DFT results

HSE06 ΔSCF on r2SCAN+rVV10 geometries predicts that a surface Hf atom (bonded to 6 O, and to Cl of the adsorbate; 1.6 Å below the adsorbate-free surface's top heavy atom) beside intact adsorbed SiMe3Cl on HfO<sub>2</sub>(-111) (monoclinic, hydroxylated, 2.3 terminal OH nm⁻² + 2.3 bridging OH nm⁻²) (adsorbate coverage of 0.76 per nm²) (remark: its lab check passed, but had no case like this; its calibration, in a metal, may not carry over; at best metastable, as a reacted form is lower; less sure for a transition metal in a compound) has a Hf 4f7/2 core ionization energy (relative to the vacuum level of the surface with no adsorbate, calibrated using one experimental peak) of 21.63 eV.